DFT results

| formula | space group | case | functional | result |
|---|---|---|---|---|
| iron cobalt boride (Fe3CoB4) | Pm | (001) in-plane biaxial strain of -2.25%, no out-of-plane cell relaxation | GGA-PBE | net magnetization 0.43 μB/atom |
| Ru-Fe-Ni compound Ru2FeNi | C2/m | (001) in-plane biaxial strain of +2.4%, no out-of-plane cell relaxation | PW91 | near-Fermi-level density of states (DOS, window half-width ≈ 0.2 eV) 1.197 states/eV per atom; average Fermi velocity 3.449 10⁵ m/s; spin polarization near EF -3.24 %; maximum atom-resolved spin moment 2.558 Bohr magnetons |
| Fe3CoMn3 | Cm | +0.5% biaxial strain in the (100) plane | MEAM (force field) | atomic volume 11.9 Å^3/atom |
| cubic Ag2O | Pn-3m | - | LDA | second-order elastic constant C11 104.2 GPa; second-order elastic constant C12 103.4 GPa; second-order elastic constant C44 -4.65 GPa |